Task: estimate the r2SCAN meta-GGA result for AgHfVO5 (C2/c) (remark: has imaginary modes).
Answer: min. phonon freq. (imag. as negative) -48 1/cm and maximum phonon frequency 952 1/cm